Relaxed structures from a DFT study of interstitial H in amorphous In-Ga-Sn oxide (In:Ga:Sn = 1:1:1)

They can include metastable forms and reference structures, such as a clean host or a free molecule. Learned potentials proposed many of the starting structures, and made any amorphous part.

A periodic cell (Ga19HIn19O95Sn19, charge +1), relaxed in HSE06:
153
Lattice="12.4554 0 0 0 12.4554 0 0 0 12.4554" pbc="T T T"
In 10.232 6.69 0.004
O 6.144 0.472 0.137
O 7.575 2.928 0.104
O 5.103 4.843 0.13
O 0.039 6.914 0.07
Sn 0.454 8.932 0.388
O 1.068 11.1 0.406
O 7.253 6.405 0.623
O 2.49 3.748 0.782
O 4.199 11.193 0.806
In 7.805 11.71 0.916
O 0.013 1.159 0.997
Sn 1.341 5.44 0.956
O 9.039 0.86 1.126
In 4.625 6.518 1.434
O 11.305 8.772 1.625
In 10.826 12.429 1.587
In 4.854 0.404 1.962
O 9.647 6.527 2.046
O 7.137 8.505 2.036
O 1.611 8.991 1.951
H 10.345 9.878 1.954
In 2.557 10.792 2.007
O 2.882 1.19 2.066
In 8.546 2.618 2.123
O 2.675 6.232 2.182
O 4.181 8.536 2.341
O 9.834 10.688 2.326
Ga 2.784 2.99 2.386
O 12.313 5.616 2.356
Sn 7.655 6.423 2.623
O 6.603 11.435 2.595
Ga 0.899 1.037 2.667
O 7.615 4.307 2.747
O 6.065 1.755 2.89
Sn 5.699 9.628 2.88
O 1.035 2.847 3.137
O 10.505 3.116 3.07
O 5.706 6.037 3.108
Sn 11.219 7.366 3.051
O 1.31 11.82 3.313
O 4.175 11.179 3.396
O 11.566 0.579 3.48
In 2.493 7.925 3.52
O 3.789 3.701 3.707
Sn 12.054 4.207 3.741
O 8.733 1.312 3.858
In 5.977 3.702 3.934
O 9.715 8.361 4.108
O 0.422 7.785 4.227
Ga 9.682 10.231 4.185
In 6.929 0.424 4.394
O 10.933 5.962 4.605
O 7.728 6.455 4.634
O 5.953 8.916 4.696
Sn 10.414 1.794 4.751
O 1.158 5.112 4.83
O 8.228 11.127 4.812
O 3.59 6.869 5.032
O 2.782 9.479 5.096
In 0.266 11.752 5.124
Sn 3.158 4.93 5.153
O 11.196 10.35 5.205
Ga 3.724 11.129 5.178
O 6.517 2.241 5.449
O 11.574 3.336 5.473
O 5.204 4.773 5.646
In 5.794 6.913 5.562
Sn 9.306 7.04 5.665
Sn 0.097 6.582 5.822
O 5.465 11.749 5.786
In 7.003 10.063 6.024
O 2.298 12.005 5.958
O 11.428 0.68 6.078
O 9.402 2.452 6.522
O 10.989 7.823 6.572
Ga 2.896 8.395 6.565
O 7.92 8.198 6.657
O 9.221 5.33 6.78
Ga 7.623 2.262 6.891
O 1.724 7.015 6.916
O 2.937 4.287 7.007
O 4.686 8.417 7.024
Ga 11.091 9.885 7.064
Sn 10.723 3.824 7.282
O 0.032 11.214 7.331
O 11.92 5.45 7.404
O 7.347 0.502 7.472
O 9.307 10.277 7.467
In 4.921 3.756 7.617
Ga 5.509 0.02 7.702
O 6.313 6.198 7.674
Ga 11.853 0.698 7.888
Sn 2.022 11.507 7.896
O 4.64 1.661 7.961
O 6.983 3.56 7.998
O 4.067 11.231 8.028
O 2.148 9.433 8.061
O 6.666 10.333 8.073
O 1.291 0.895 8.29
O 11.876 2.567 8.353
Sn 7.983 5.296 8.406
In 2.329 5.712 8.496
Sn 8.171 8.837 8.607
In 11.151 6.95 8.693
O 11.56 9.033 8.695
Sn 4.91 9.425 8.713
In 8.594 11.914 8.736
O 9.063 7.069 8.945
O 9.534 4.071 9.018
O 10.55 0.189 9.158
Ga 1.187 2.553 9.257
O 4.243 5.045 9.281
Ga 5.487 6.513 9.337
O 1.071 4.417 9.53
O 0.805 7.072 9.491
O 3.909 7.608 9.455
O 6.473 8.243 9.626
Sn 0.849 9.105 9.657
O 5.692 0.047 9.828
Ga 4.354 1.499 9.831
O 1.3 11.097 9.827
O 2.928 2.679 9.958
O 8.788 10.195 9.985
O 6.902 5.493 10.183
O 8.272 0.814 10.49
O 11.124 5.791 10.515
O 4.33 9.933 10.55
Ga 10.184 4.143 10.73
O 5.468 2.681 10.757
Ga 0.539 5.69 10.817
Ga 10.061 0.765 10.873
O 0.671 1.498 10.888
O 3.457 0.256 11.105
Ga 3.649 8.255 11.187
O 11.834 9.354 11.218
In 3.663 4.122 11.281
Ga 10.077 9.923 11.252
Ga 6.881 1.682 11.353
O 10.647 2.45 11.403
O 1.931 8.793 11.394
Sn 1.578 12.268 11.381
Sn 5.129 11.482 11.495
O 2.311 5.825 11.619
O 9.126 4.971 11.945
Sn 7.041 4.745 12.038
O 9.197 8.432 11.966
O 10.309 11.671 11.99
O 6.815 10.415 12.122
Ga 12.344 2.512 12.227
O 5.006 7.704 12.209
O 0.018 4.299 12.276
In 7.068 8.368 12.29

A periodic cell (Ga19HIn19O95Sn19, charge +1), relaxed in r2SCAN:
153
Lattice="12.4554 0 0 0 12.4554 0 0 0 12.4554" pbc="T T T"
O 6.115 0.483 0.027
O 0.201 6.891 0.048
O 7.606 2.966 0.065
In 10.354 6.843 0.069
O 5.148 4.775 0.166
Sn 0.551 8.946 0.445
O 1.021 11.188 0.373
O 2.518 3.685 0.827
O 7.171 6.493 0.777
O 4.377 10.983 0.899
O 8.837 0.665 1.002
O 12.301 1.197 1.025
Sn 1.382 5.39 0.998
In 7.871 11.207 1.186
In 4.664 6.433 1.448
O 11.341 8.578 1.511
In 10.691 12.313 1.455
In 5.025 0.604 1.773
O 7.066 9.178 1.752
O 3.043 1.075 1.852
O 1.689 9.266 2.021
In 2.449 11.247 1.967
In 8.336 2.363 2.066
O 9.664 6.473 2.081
O 2.681 6.218 2.235
O 9.666 10.716 2.251
Ga 2.752 2.81 2.395
O 12.305 5.632 2.364
O 4.276 8.301 2.417
Sn 5.37 9.895 2.533
Sn 7.776 6.059 2.67
O 6.434 11.686 2.674
Ga 0.389 1.182 2.797
O 6.192 1.938 2.788
O 7.856 4.121 2.994
O 10.577 3.017 3.053
O 5.77 5.76 3.079
Sn 11.211 7.4 3.085
O 1.009 2.851 3.158
O 4.001 11.155 3.425
O 1.261 12.15 3.389
O 11.28 0.44 3.481
In 2.486 7.992 3.493
O 3.722 3.572 3.748
Sn 11.992 4.239 3.753
O 8.639 1.318 3.917
In 5.94 3.694 3.957
H 6.92 8.585 3.978
Ga 9.686 10.283 4.042
O 9.67 8.381 4.101
O 0.424 7.816 4.25
In 6.866 0.406 4.44
O 6.124 8.927 4.425
O 10.899 5.984 4.627
O 7.667 6.563 4.608
Sn 10.324 1.809 4.771
O 1.117 5.109 4.847
O 8.214 11.123 4.765
O 3.602 6.86 5.035
Sn 3.12 4.904 5.138
O 2.741 9.468 5.126
In 0.23 11.735 5.142
O 11.164 10.336 5.157
Ga 3.676 11.115 5.22
O 6.384 2.207 5.486
O 11.51 3.366 5.496
O 5.171 4.755 5.678
In 5.756 6.872 5.662
Sn 9.281 7.075 5.675
Sn 0.087 6.594 5.845
O 5.436 11.671 5.781
In 7.03 10.092 6.021
O 2.269 12.021 5.97
O 11.439 0.724 6.061
O 9.35 2.44 6.568
O 10.967 7.849 6.586
O 7.813 8.172 6.649
Ga 2.888 8.368 6.567
O 9.155 5.324 6.741
Ga 7.562 2.246 6.887
O 1.723 6.997 6.931
O 4.727 8.475 6.924
O 2.891 4.274 7.018
Ga 11.055 9.868 7.028
Sn 10.687 3.841 7.303
O 0 11.191 7.306
O 7.313 0.457 7.391
O 11.892 5.472 7.433
O 9.253 10.253 7.389
In 4.871 3.709 7.629
O 6.265 6.192 7.709
Ga 5.483 12.447 7.717
Ga 11.841 0.729 7.87
O 4.582 1.624 7.947
Sn 1.988 11.492 7.892
O 6.951 3.546 8.014
O 4.035 11.199 7.993
O 2.152 9.406 8.074
O 6.65 10.32 8.083
O 1.264 0.89 8.32
O 11.865 2.592 8.359
Sn 7.956 5.29 8.405
In 2.331 5.707 8.524
Sn 8.154 8.842 8.614
In 11.144 6.967 8.739
O 11.526 9.059 8.715
Sn 4.884 9.414 8.697
In 8.584 11.927 8.696
O 9.042 7.064 8.916
O 10.539 0.209 9.096
O 9.526 4.127 9.053
Ga 1.155 2.574 9.269
O 4.239 5.006 9.314
Ga 5.462 6.486 9.386
O 3.888 7.589 9.399
O 0.824 7.073 9.509
O 1.06 4.427 9.569
O 5.657 0.006 9.745
O 6.465 8.231 9.67
Sn 0.833 9.101 9.682
Ga 4.344 1.456 9.835
O 1.262 11.097 9.812
O 8.858 10.21 9.926
O 2.899 2.616 9.979
O 6.903 5.516 10.206
O 8.27 0.915 10.347
O 4.309 9.9 10.543
O 11.139 5.847 10.572
O 5.459 2.658 10.725
Ga 10.043 0.812 10.809
Ga 10.152 4.235 10.786
O 0.589 1.538 10.89
Ga 0.576 5.715 10.87
O 3.471 0.204 11.17
Ga 3.643 8.203 11.176
Ga 10.124 9.948 11.219
Ga 6.919 1.692 11.332
In 3.69 4.054 11.306
O 11.861 9.284 11.263
Sn 1.543 12.324 11.321
O 10.572 2.511 11.399
O 1.967 8.824 11.411
Sn 5.186 11.438 11.465
O 2.401 5.787 11.638
O 10.468 11.716 11.827
O 9.186 8.468 11.916
O 6.924 10.486 11.874
O 9.12 5.123 11.998
Sn 7.081 4.821 12.071
Ga 12.249 2.534 12.244
O 5.015 7.62 12.158
In 7.037 8.413 12.158
O 0.025 4.305 12.303

A periodic cell (Ga19HIn19O95Sn19, charge +1), relaxed in HSE06:
153
Lattice="12.4554 0 0 0 12.4554 0 0 0 12.4554" pbc="T T T"
O 6.089 0.512 0.029
O 0.195 6.878 0.042
O 7.577 3.011 0.084
O 5.147 4.847 0.093
In 10.35 6.836 0.07
Sn 0.563 8.923 0.442
O 1.062 11.195 0.358
O 7.2 6.493 0.783
O 2.541 3.696 0.858
O 4.382 10.995 0.911
O 8.796 0.676 1.035
O 12.259 1.203 1.035
Sn 1.382 5.375 0.987
In 7.858 11.217 1.233
In 4.66 6.443 1.447
O 11.366 8.554 1.518
In 10.651 12.342 1.466
In 5.021 0.612 1.78
O 7.053 9.209 1.789
O 3.054 1.073 1.886
O 1.703 9.265 2.004
In 2.436 11.255 1.977
In 8.282 2.365 2.086
O 9.667 6.462 2.078
O 2.672 6.259 2.181
O 9.662 10.728 2.257
Ga 2.745 2.805 2.416
O 12.32 5.609 2.366
O 4.29 8.296 2.446
Sn 5.347 9.906 2.539
Sn 7.785 6.027 2.673
O 6.407 11.699 2.697
Ga 0.362 1.182 2.797
O 6.179 1.951 2.79
O 5.785 5.709 3.028
O 10.595 3.018 3.075
O 7.877 4.11 3.058
Sn 11.224 7.373 3.077
O 1.005 2.836 3.169
O 3.977 11.136 3.434
O 1.229 12.146 3.385
O 11.257 0.447 3.481
In 2.49 7.991 3.489
O 3.713 3.576 3.763
Sn 12.005 4.232 3.762
O 8.636 1.323 3.929
In 5.932 3.687 3.974
H 6.88 8.577 3.988
Ga 9.696 10.273 4.044
O 9.709 8.371 4.097
O 0.433 7.789 4.238
O 6.101 8.933 4.443
In 6.876 0.4 4.454
O 10.911 5.981 4.621
O 7.657 6.609 4.583
Sn 10.32 1.822 4.769
O 8.215 11.108 4.763
O 1.118 5.103 4.852
O 3.612 6.831 5.008
Sn 3.117 4.897 5.143
O 2.76 9.44 5.136
In 0.214 11.745 5.145
O 11.165 10.342 5.168
Ga 3.674 11.096 5.231
O 6.392 2.191 5.486
O 11.507 3.371 5.501
O 5.169 4.751 5.68
In 5.74 6.866 5.659
Sn 9.287 7.08 5.66
Sn 0.086 6.591 5.837
O 5.435 11.666 5.785
In 7.03 10.085 6.01
O 2.251 11.983 5.975
O 11.44 0.738 6.052
O 9.349 2.457 6.558
O 10.978 7.843 6.573
O 7.852 8.194 6.638
Ga 2.878 8.37 6.595
O 9.161 5.342 6.725
Ga 7.564 2.245 6.89
O 1.738 6.967 6.913
O 4.712 8.448 6.949
O 2.895 4.246 7.001
Ga 11.059 9.863 7.037
Sn 10.694 3.837 7.296
O 12.44 11.202 7.315
O 7.314 0.463 7.413
O 11.882 5.475 7.42
O 9.27 10.258 7.416
In 4.87 3.697 7.622
O 6.29 6.214 7.682
Ga 5.48 12.437 7.723
Ga 11.833 0.722 7.864
Sn 1.974 11.471 7.893
O 4.596 1.623 7.956
O 6.951 3.569 7.983
O 4.025 11.176 7.984
O 2.11 9.395 8.065
O 6.659 10.326 8.06
O 1.258 0.865 8.334
O 11.865 2.582 8.345
Sn 7.963 5.304 8.377
In 2.303 5.66 8.497
Sn 8.172 8.846 8.601
In 11.146 6.957 8.73
O 11.544 9.034 8.715
Sn 4.918 9.416 8.697
In 8.576 11.92 8.707
O 9.052 7.07 8.896
O 9.53 4.146 9.028
O 10.516 0.222 9.089
Ga 1.154 2.551 9.273
O 4.228 5.027 9.267
Ga 5.465 6.497 9.345
O 3.926 7.622 9.428
O 1.043 4.404 9.549
O 0.83 7.056 9.5
O 6.481 8.246 9.626
Sn 0.836 9.077 9.69
O 5.646 12.449 9.747
Ga 4.351 1.455 9.842
O 1.284 11.07 9.813
O 8.857 10.202 9.932
O 2.903 2.619 9.979
O 6.9 5.522 10.17
O 8.256 0.924 10.363
O 4.341 9.932 10.535
O 11.144 5.841 10.564
O 5.459 2.663 10.723
Ga 10.03 0.813 10.8
Ga 10.151 4.24 10.763
O 0.608 1.52 10.904
Ga 0.576 5.697 10.86
O 3.476 0.206 11.173
Ga 3.688 8.263 11.183
Ga 10.124 9.956 11.233
In 3.69 4.061 11.289
O 11.874 9.306 11.274
Sn 1.562 12.307 11.302
Ga 6.919 1.718 11.353
O 10.574 2.514 11.369
O 1.976 8.797 11.406
Sn 5.198 11.455 11.478
O 2.374 5.736 11.626
O 10.438 11.73 11.841
O 9.195 8.472 11.937
O 6.925 10.504 11.921
Sn 7.08 4.857 12.04
O 9.113 5.135 11.961
Ga 12.238 2.519 12.235
O 5.034 7.691 12.206
In 7.058 8.438 12.222
O 0.036 4.284 12.3

A periodic cell (Ga19HIn19O95Sn19, charge +1), relaxed in r2SCAN:
153
Lattice="12.4554 0 0 0 12.4554 0 0 0 12.4554" pbc="T T T"
In 10.323 6.765 0.047
O 0.134 6.884 0.009
O 7.615 2.921 0.096
O 5.125 4.761 0.141
O 6.192 0.447 0.172
Sn 0.469 8.929 0.394
O 1.037 11.087 0.404
O 7.155 6.424 0.673
O 2.513 3.703 0.77
O 4.232 11.131 0.828
O 9.1 0.926 1.03
O 0.053 1.134 0.974
Sn 1.356 5.406 0.952
In 7.931 11.64 1.071
In 4.555 6.485 1.237
O 11.301 8.627 1.524
In 10.846 12.375 1.573
O 1.654 8.993 1.95
In 4.892 0.389 1.956
In 2.536 10.84 1.994
O 2.904 1.16 2.076
In 8.585 2.652 2.084
O 9.658 6.485 2.067
O 7.165 8.508 2.073
O 2.694 6.191 2.182
O 12.324 5.635 2.348
O 4.25 8.42 2.312
O 9.613 10.861 2.253
Ga 2.831 2.97 2.392
Sn 7.697 6.481 2.626
O 6.562 11.452 2.649
Ga 0.888 1.055 2.672
O 7.572 4.354 2.706
O 6.077 1.767 2.901
Sn 5.682 9.621 2.899
O 5.602 5.961 2.997
O 1.063 2.864 3.122
O 10.511 3.16 3.064
Sn 11.221 7.393 3.062
O 1.278 11.822 3.3
O 4.147 11.123 3.402
O 11.574 0.622 3.484
In 2.513 7.913 3.511
H 5.018 6.447 3.619
O 3.82 3.668 3.742
Sn 12.078 4.221 3.737
O 8.708 1.385 3.844
In 6.014 3.65 3.983
Ga 9.654 10.267 3.999
O 9.659 8.362 4.079
O 0.44 7.814 4.242
In 6.944 0.422 4.406
O 10.937 5.973 4.614
O 7.659 6.439 4.634
Sn 10.404 1.817 4.745
O 5.972 8.92 4.729
O 1.192 5.128 4.827
O 8.267 11.18 4.814
O 3.775 6.818 4.867
O 2.788 9.46 5.094
O 11.139 10.352 5.118
In 0.222 11.756 5.107
Sn 3.199 4.929 5.183
Ga 3.728 11.125 5.188
O 6.501 2.221 5.504
O 11.596 3.348 5.481
Sn 9.291 7.036 5.642
O 5.269 4.788 5.683
Sn 0.118 6.593 5.828
In 5.881 6.995 5.849
O 5.465 11.744 5.788
O 2.29 12.011 5.932
In 7.08 10.096 6.022
O 11.384 0.683 6.091
O 9.402 2.475 6.536
O 10.975 7.842 6.556
Ga 2.861 8.472 6.614
O 7.847 8.136 6.674
O 9.204 5.34 6.789
O 1.829 6.978 6.841
Ga 7.634 2.253 6.928
O 4.661 8.417 7.043
Ga 11.05 9.878 6.987
O 2.97 4.307 7.051
Sn 10.729 3.849 7.288
O 0.012 11.191 7.283
O 7.36 0.476 7.449
O 11.943 5.476 7.415
O 9.256 10.248 7.429
In 4.944 3.739 7.661
Ga 5.517 12.454 7.681
O 6.296 6.177 7.793
Ga 11.829 0.73 7.89
Sn 1.997 11.536 7.878
O 4.653 1.632 7.961
O 4.049 11.224 8.007
O 7.007 3.541 8.06
O 2.117 9.452 8.07
O 6.659 10.324 8.074
O 1.269 0.923 8.248
O 11.883 2.603 8.369
Sn 8.002 5.286 8.464
In 2.405 5.775 8.54
Sn 8.167 8.84 8.635
In 11.146 6.975 8.702
O 11.507 9.071 8.674
Sn 4.91 9.446 8.731
In 8.604 11.927 8.748
O 9.058 7.072 8.968
O 9.563 4.09 9.055
O 10.557 0.208 9.165
Ga 1.193 2.583 9.241
O 4.288 5.023 9.353
O 3.87 7.586 9.419
O 1.125 4.455 9.548
Ga 5.491 6.512 9.472
O 0.824 7.112 9.461
O 6.465 8.254 9.675
Sn 0.789 9.154 9.659
Ga 4.363 1.44 9.833
O 1.258 11.142 9.817
O 5.702 12.444 9.819
O 2.944 2.643 9.907
O 8.782 10.214 9.994
O 6.941 5.509 10.25
O 8.275 0.851 10.453
O 11.148 5.823 10.519
O 4.311 9.932 10.563
O 5.462 2.624 10.771
Ga 10.212 4.186 10.779
Ga 0.576 5.74 10.815
Ga 10.051 0.791 10.902
O 0.673 1.526 10.863
O 3.473 0.241 11.146
Ga 3.597 8.246 11.148
O 11.807 9.302 11.217
In 3.679 4.052 11.277
Ga 10.065 9.938 11.28
Ga 6.899 1.658 11.385
O 10.652 2.478 11.413
O 1.917 8.838 11.379
Sn 1.567 12.294 11.397
Sn 5.18 11.456 11.531
O 2.399 5.84 11.628
O 9.182 8.416 11.923
O 10.371 11.681 11.945
O 9.166 5.024 12.014
Sn 7.089 4.745 12.094
O 5.025 7.648 12.051
Ga 12.348 2.509 12.228
O 6.858 10.414 12.188
O 0.033 4.296 12.263
In 7.081 8.371 12.267

A periodic cell (Ga19HIn19O95Sn19, charge +1), relaxed in HSE06:
153
Lattice="12.4554 0 0 0 12.4554 0 0 0 12.4554" pbc="T T T"
In 10.323 6.763 0.049
O 0.13 6.873 0.006
O 7.594 2.973 0.127
O 5.127 4.837 0.066
O 6.185 0.458 0.189
Sn 0.485 8.91 0.393
O 1.068 11.098 0.38
O 7.185 6.417 0.683
O 2.543 3.724 0.802
O 4.217 11.157 0.822
Sn 1.353 5.392 0.942
O -0.001 1.148 0.995
O 9.056 0.939 1.062
In 7.907 11.654 1.102
In 4.546 6.505 1.233
O 11.329 8.605 1.528
In 10.803 12.401 1.58
O 1.659 9.024 1.947
In 4.874 0.378 1.971
In 2.52 10.871 1.992
O 2.893 1.154 2.082
In 8.585 2.67 2.112
O 2.675 6.242 2.133
O 9.651 6.485 2.067
O 7.15 8.488 2.116
O 12.327 5.613 2.343
O 4.251 8.427 2.337
O 9.601 10.873 2.259
Ga 2.816 2.955 2.409
Sn 7.692 6.447 2.638
Ga 0.852 1.057 2.674
O 6.542 11.432 2.664
O 7.568 4.337 2.779
O 6.04 1.737 2.939
Sn 5.672 9.614 2.93
O 5.596 5.959 2.97
O 1.049 2.856 3.131
O 10.507 3.161 3.075
Sn 11.225 7.376 3.057
O 1.258 11.835 3.306
O 4.13 11.118 3.405
O 11.544 0.621 3.486
In 2.512 7.925 3.503
H 5.009 6.421 3.603
O 3.808 3.668 3.747
Sn 12.076 4.218 3.737
O 8.699 1.399 3.867
In 5.997 3.613 4.01
Ga 9.661 10.265 4.002
O 9.691 8.361 4.081
O 0.445 7.791 4.227
In 6.943 0.415 4.417
O 10.944 5.975 4.606
O 7.66 6.476 4.633
Sn 10.401 1.821 4.749
O 1.188 5.119 4.825
O 3.778 6.797 4.835
O 5.961 8.931 4.756
O 8.262 11.169 4.812
O 2.804 9.441 5.104
O 11.136 10.362 5.132
In 0.211 11.76 5.109
Sn 3.195 4.928 5.175
Ga 3.724 11.115 5.195
O 6.507 2.202 5.52
O 11.581 3.354 5.472
Sn 9.301 7.047 5.639
O 5.261 4.781 5.674
Sn 0.12 6.586 5.815
In 5.873 6.998 5.833
O 5.462 11.744 5.792
O 2.274 11.98 5.938
In 7.087 10.097 6.026
O 11.4 0.7 6.082
O 9.405 2.482 6.534
O 10.99 7.838 6.546
Ga 2.856 8.463 6.628
O 7.877 8.157 6.666
O 9.215 5.351 6.773
O 1.835 6.956 6.826
Ga 7.642 2.246 6.939
O 2.974 4.288 7.025
Ga 11.056 9.874 7
O 4.65 8.392 7.058
Sn 10.737 3.844 7.281
O 12.454 11.2 7.292
O 11.934 5.476 7.396
O 7.361 0.479 7.478
O 9.271 10.25 7.454
In 4.947 3.732 7.639
Ga 5.513 12.449 7.689
O 6.319 6.184 7.753
Ga 11.826 0.721 7.886
Sn 1.987 11.513 7.875
O 4.666 1.637 7.973
O 7.009 3.56 8.035
O 4.041 11.206 7.997
O 2.088 9.439 8.059
O 6.667 10.336 8.06
O 1.267 0.896 8.269
O 11.889 2.592 8.349
Sn 8.011 5.296 8.432
In 2.385 5.733 8.512
Sn 8.181 8.839 8.626
In 11.155 6.962 8.692
O 11.532 9.043 8.674
Sn 4.935 9.445 8.721
In 8.589 11.918 8.77
O 9.07 7.074 8.943
O 9.57 4.107 9.031
O 10.534 0.219 9.152
Ga 1.197 2.561 9.246
O 4.279 5.035 9.303
Ga 5.495 6.519 9.415
O 3.904 7.609 9.447
O 1.112 4.432 9.521
O 0.836 7.091 9.452
O 6.47 8.256 9.609
Sn 0.801 9.125 9.666
Ga 4.38 1.448 9.843
O 1.282 11.109 9.812
O 5.697 12.438 9.822
O 2.948 2.642 9.923
O 8.794 10.2 9.996
O 6.939 5.515 10.208
O 8.264 0.862 10.475
O 11.161 5.817 10.508
O 4.347 9.962 10.547
O 5.47 2.626 10.789
Ga 10.215 4.192 10.756
Ga 0.582 5.716 10.803
Ga 10.044 0.791 10.887
O 0.685 1.503 10.877
O 3.481 0.241 11.134
Ga 3.649 8.306 11.153
O 11.825 9.319 11.229
In 3.679 4.063 11.264
Ga 10.073 9.944 11.294
Ga 6.909 1.682 11.428
O 10.65 2.48 11.386
O 1.932 8.809 11.377
Sn 1.591 12.273 11.368
Sn 5.19 11.474 11.54
O 2.371 5.788 11.613
O 9.162 5.044 11.971
O 9.192 8.425 11.951
O 10.354 11.696 11.95
Sn 7.089 4.779 12.052
O 5.046 7.731 12.115
Ga 12.334 2.491 12.219
O 6.863 10.43 12.212
O 0.047 4.273 12.258
In 7.106 8.397 12.366

A periodic cell (Ga19HIn19O95Sn19, charge -1), relaxed in r2SCAN:
153
Lattice="12.4554 0 0 0 12.4554 0 0 0 12.4554" pbc="T T T"
O 7.557 2.887 0.008
O 0.159 6.919 0.028
H 9.532 10.77 0.018
O 5.948 0.478 0.104
In 10.287 6.756 0.128
O 5.142 4.717 0.242
Sn 0.406 8.971 0.432
O 0.936 11.04 0.538
O 2.542 3.801 0.736
O 7.095 6.447 0.823
O 8.953 0.635 0.922
O 0.294 1.258 0.918
Sn 1.413 5.518 0.979
O 4.248 11.03 0.952
In 7.938 11.149 1.15
In 10.864 12.409 1.443
In 4.72 6.452 1.493
O 11.195 8.527 1.481
O 7.144 9.089 1.758
In 4.901 0.439 1.928
In 8.252 2.283 1.982
O 1.58 8.959 2.021
In 2.49 10.819 2.023
O 2.966 1.228 2.111
O 9.659 6.416 2.146
O 2.748 6.155 2.282
Ga 2.831 3.034 2.351
O 12.357 5.706 2.376
O 4.229 8.391 2.372
O 9.761 10.886 2.384
Ga 0.917 1.107 2.681
Sn 7.76 6.081 2.71
O 6.519 11.588 2.69
O 6.152 1.827 2.836
O 7.69 4.095 2.802
Sn 5.585 9.731 2.831
O 10.546 3.172 3.034
O 1.092 2.924 3.128
Sn 11.209 7.413 3.115
O 5.764 5.892 3.217
O 11.594 0.65 3.352
O 1.365 11.908 3.371
O 4.099 11.132 3.459
In 2.516 7.9 3.569
Sn 12.07 4.256 3.727
O 8.747 1.255 3.809
O 3.791 3.672 3.752
In 5.962 3.654 4.003
O 9.68 8.399 4.119
Ga 9.666 10.309 4.103
O 0.422 7.84 4.287
In 6.955 0.377 4.433
Sn 10.419 1.861 4.644
O 10.933 5.997 4.646
O 5.969 8.873 4.607
O 7.755 6.391 4.679
O 1.167 5.151 4.862
O 8.188 11.106 4.876
O 3.624 6.842 5.077
O 2.73 9.474 5.134
In 0.252 11.765 5.12
Sn 3.159 4.904 5.216
O 11.162 10.38 5.193
Ga 3.674 11.13 5.242
O 6.489 2.165 5.477
O 11.575 3.394 5.474
In 5.785 6.894 5.552
O 5.19 4.705 5.742
Sn 9.299 7.098 5.693
O 5.412 11.72 5.847
Sn 0.096 6.611 5.87
O 11.436 0.752 5.989
In 6.902 10.038 6.031
O 2.264 12.015 6.013
O 9.37 2.477 6.48
O 10.971 7.874 6.596
O 7.838 8.187 6.658
Ga 2.85 8.472 6.653
O 9.187 5.342 6.772
Ga 7.609 2.236 6.919
O 1.726 7.053 6.955
O 2.885 4.308 7.095
O 4.657 8.508 7.052
Ga 11.036 9.944 7.056
Sn 10.676 3.878 7.252
O 12.427 11.28 7.324
O 9.241 10.291 7.447
O 7.303 0.496 7.527
O 11.893 5.501 7.45
In 4.844 3.661 7.738
O 6.274 6.23 7.7
Ga 11.833 0.799 7.81
Ga 5.471 12.449 7.777
O 4.536 1.591 8
O 6.95 3.544 8.013
Sn 1.955 11.573 7.979
O 2.067 9.489 8.125
O 6.605 10.321 8.12
O 3.996 11.238 8.091
O 1.254 0.985 8.251
O 11.881 2.673 8.303
Sn 7.938 5.298 8.403
In 2.381 5.816 8.571
Sn 8.112 8.849 8.614
In 11.112 7.014 8.73
O 11.478 9.106 8.705
Sn 4.826 9.44 8.808
In 8.602 11.921 8.776
O 9.014 7.073 8.902
O 10.498 0.364 9.032
O 9.495 4.108 9.039
Ga 1.166 2.67 9.221
O 4.289 5.019 9.354
Ga 5.472 6.512 9.382
O 3.791 7.519 9.402
O 0.758 7.161 9.525
O 1.098 4.538 9.6
O 6.412 8.221 9.692
Sn 0.734 9.203 9.722
O 5.569 0.01 9.871
Ga 4.181 1.39 9.918
O 2.927 2.75 9.866
O 1.092 11.193 9.874
O 8.798 10.168 9.971
O 6.902 5.501 10.232
O 8.323 0.821 10.483
O 11.077 5.876 10.569
O 4.205 9.796 10.635
O 5.39 2.602 10.731
Ga 10.156 0.946 10.801
O 0.646 1.755 10.808
Ga 10.105 4.272 10.759
Ga 0.513 5.798 10.857
O 3.163 0.176 11.174
Ga 3.396 7.894 11.217
Ga 6.82 1.562 11.331
In 3.738 4.078 11.291
O 11.681 9.287 11.275
O 10.624 2.645 11.44
O 1.858 8.871 11.426
Ga 9.875 9.718 11.375
Sn 4.953 11.423 11.545
Sn 1.063 12.38 11.5
O 2.482 6.022 11.622
O 8.984 8.15 11.789
O 11.295 12.292 11.764
O 6.734 10.466 11.936
Sn 7.062 4.772 12.103
O 9.09 5.053 12.056
O 4.919 7.526 12.131
In 6.879 8.395 12.148
Ga 12.346 2.645 12.222
O 0.09 4.423 12.305
